DFT results

1. SrMg2As2 [P-3m1]: r2SCAN+rVV10 specific isochoric heat capacity cv at T = 298 K 0.406 J g⁻¹ K⁻¹
2. Ba5As2OS [Cmc21], p-type carriers: r2SCAN+SOC (remark: The undoped crystal's own electrons and holes change the coefficient by 10 μV/K or more up to 10¹⁸ per cm³ at 900 K, and the second set's often at heavier doping and lower temperature too. Those values hang on the gap, and on giving electrons and holes the same relaxation time. r2SCAN usually makes a gap too narrow. HSE06 gives these bands a gap of 1.12 eV) Seebeck coefficient S at T = 600 K and doping concentration 1e+18 cm⁻³ 512 uV/K, Seebeck coefficient S at T = 600 K and doping concentration 1e+19 cm⁻³ 316 uV/K, Seebeck coefficient S at T = 600 K and doping concentration 1e+20 cm⁻³ 138 uV/K, Seebeck coefficient S at T = 600 K and doping concentration 1e+21 cm⁻³ 47 uV/K